Within SevenNet-l3i5 (machine-learned potential), neutral H in an interstitial position in Y5SbBi4 (Immm) (30-atom supercell, referenced to the pure elements) is found to have a formation energy of 0.23 eV. A neutral Ca vacancy (site 2 of 2) in Ca2IrB (R3m) (28-atom cell, from the pure elements) was studied in PET-MAD-S 1.6 (machine-learned potential), where its formation energy equals 1.66 eV.